formula, case, functional, remark, mean optical dielectric constant
"Ca/Ta co-substituted Pca2₁ Hf0.5Zr0.5O2 (Ca on 3.12% of cation sites, Ta on 6.25% of cation sites)", "σ = 0, single SQS configuration, Zr15Hf14Ta2CaO64", r²SCAN, not checked against measurements, 4.89